parkerite-type Ni3Bi2Se2 | HSE | density of states N(E) averaged over approximately EF ± 0.4 eV: 0.232 states/eV per atom
PdCuZnAl in P4mm, neutral Cu vacancy, 32-atom cell | r²SCAN | density of states N(E) averaged over approximately EF ± 0.4 eV: 0.270 states/eV per atom